## YAl(BO3)2 in R-3
AFQMC on cohesion (against r²SCAN) results
cohesive energy correction ΔE_coh from AFQMC: -0.01 eV per atom

## alpha-PbO2-type SnO₂, no spin
r²SCAN+U+rVV10 results
mass per unit volume: 7.08 g/cc
experiment: SnO2 (cassiterite, P42/mnm): density 7.02 g/cm³ (specific gravity)